When VCrGaC in P3m1, No. 156 (P3m1-type order, 17% pairs of dissimilar atoms) is calculated with DFT (r2SCAN), the cell volume per atom is 11.4 Å³/atom.